Simulation summary

a-Sb₃₆Ge₂₄Si₁₀S₃₀ was studied in r²SCAN with HSE06's shift (remark: a learned potential made the glass; this method failed a lab check: Tauc gap, between like materials), where its theoretical Tauc gap energy E_T equals 0.491 eV. a-As₄₅S₅₀Se₅ was studied in r²SCAN+rVV10 (remark: a learned potential made the glass), where its density equals 3.339 g/cm^3, its Young's modulus of elasticity equals 14.5 GPa, its mean coordination number equals 2.44, its average nearest-neighbor bond length equals 2.314 Å and its ΔE_f equals -0.0532 eV/atom. Within r²SCAN with HSE06's shift, amorphous Sb45As10Se45 (remark: a learned potential made the glass) is found to have a refractive index (1550 nm) of 3.905. amorphous 26.6B₂O₃-50.6ZnO-22.8SiO₂ (mol%) was studied in r²SCAN (remark: a learned potential made the glass), where its DC dielectric constant equals 7.17. Within r²SCAN, a-Si₆₇C₆N₇H₂₀ (2.205 g/cm3) (remark: a learned potential made the glass) is found to have a DC dielectric constant of 13.3. amorphous 38.2La₂O₃-47.3TiO₂-14.5Ta₂O₅ (mol%) was studied in r²SCAN with HSE06's shift (remark: a learned potential made the glass), where its theoretical Tauc gap energy E_T equals 4.61 eV and its refractive index (633 nm) equals 2.132. Within r²SCAN, amorphous B40W40Mo10Ti10 (remark: a learned potential made the glass) is found to have a density of 12.61 g/cm^3, a mean coordination number of 11.2, an average nearest-neighbor bond length of 2.576 Å and a ΔE_f of -0.0962 eV/atom. amorphous 47.1CaO-17.6B₂O₃-35.3SiO₂ (mol%) was studied in r²SCAN (remark: a learned potential made the glass), where its DC dielectric constant equals 7.77. amorphous Zr50Pb39Ti11 oxide was studied in r²SCAN with HSE06's shift (remark: a learned potential made the glass), where its theoretical Tauc gap energy E_T equals 3.27 eV and its refractive index (633 nm) equals 2.324. Within r²SCAN+rVV10, amorphous 59SiO₂-15.6B₂O₃-25.4CaO (mol%) (remark: a learned potential made the glass) is found to have an average nearest-neighbor bond length of 1.818 Å and a ΔE_f of -2.94 eV/atom. amorphous Ti60Pb40 oxide was studied in r²SCAN with HSE06's shift (remark: a learned potential made the glass), where its theoretical Tauc gap energy E_T equals 3.62 eV and its refractive index (633 nm) equals 2.356. amorphous As41Ge27Te20S12 was studied in r²SCAN+rVV10 (remark: a learned potential made the glass), where its density equals 4.829 g/cm^3, its Young's modulus of elasticity equals 30.9 GPa, its mean coordination number equals 2.95, its average nearest-neighbor bond length equals 2.500 Å and its ΔE_f equals 0.0263 eV/atom. Within r²SCAN with HSE06's shift, a-Ge₅₀Si₂₀Se₃₀ (remark: a learned potential made the glass) is found to have a refractive index (1550 nm) of 3.775. amorphous 69Al₂O₃-31Y₂O₃ (mol%) was studied in r²SCAN with HSE06's shift (remark: a learned potential made the glass), where its theoretical Tauc gap energy E_T equals 5.73 eV and its refractive index (633 nm) equals 1.781. Within r²SCAN, amorphous Sb26Si18Te42Se14 (remark: a learned potential made the glass) is found to have a DC dielectric constant of 18.9. Within r²SCAN, amorphous 84.6HfO₂-9.9La₂O₃-5.5SiO₂ (mol%) (remark: a learned potential made the glass) is found to have a DC dielectric constant of 20.7. amorphous 66.7HfO₂-33.3Lu₂O₃ (mol%) was studied in r²SCAN+rVV10 (remark: a learned potential made the glass), where its density equals 9.195 g/cm^3, its Young's modulus of elasticity equals 132 GPa, its average coordination number of the cations equals 6.16, its average nearest-neighbor bond length equals 2.169 Å and its ΔE_f equals -3.74 eV/atom. Within r²SCAN, Fe₆₀Co₂₈B₆Zr₆ amorphous alloy (remark: a learned potential made the glass) is found to have a density of 7.790 g/cm^3, a mean coordination number of 12.5, an average nearest-neighbor bond length of 2.578 Å and a ΔE_f of 0.0392 eV/atom. Within r²SCAN with HSE06's shift, amorphous Ti54Nb26Bi20 oxide (remark: a learned potential made the glass) is found to have a theoretical Tauc gap energy E_T of 3.89 eV and a refractive index (633 nm) of 2.373. amorphous Si69La24Ca7 oxide was studied in r²SCAN+rVV10 (remark: a learned potential made the glass), where its density equals 3.526 g/cm^3, its Young's modulus of elasticity equals 71.5 GPa, its average coordination number of the cations equals 4.89, its average nearest-neighbor bond length equals 2.001 Å and its ΔE_f equals -3.20 eV/atom. Within r²SCAN, a-Si₃₂Te₅₀S₁₈ (remark: a learned potential made the glass) is found to have a DC dielectric constant of 9.07. amorphous La oxide was studied in r²SCAN+rVV10 (remark: a learned potential made the glass), where its density equals 6.130 g/cm^3, its Young's modulus of elasticity equals 70.7 GPa, its average coordination number of the cations equals 6.18, its average nearest-neighbor bond length equals 2.445 Å and its ΔE_f equals -3.62 eV/atom. Within HSE, amorphous Ge40Ga15As5S40 (remark: a learned potential made the glass) is found to have a theoretical band gap (tail states excluded) of 1.95 eV. Within r²SCAN with HSE06's shift, amorphous 39.7La₂O₃-41.3TiO₂-19Nb₂O₅ (mol%) (remark: a learned potential made the glass) is found to have a theoretical Tauc gap energy E_T of 4.46 eV and a refractive index (633 nm) of 2.133.